hybrid DFT (HSE06) run on ordered SrSe0.8Te0.2 (100) surface (I4/m, no. 87), 9.9 Å thick finished: computed band gap = 2.99 eV
DD-r2SCANH run on Zn2CdMgO4 (Cmmm, no. 65), Mg_Cd^{×}, calculated in a cell of 32 atoms finished: computed widest gap near the Fermi level = 3.501 eV, computed gap between filled and empty levels = 3.501 eV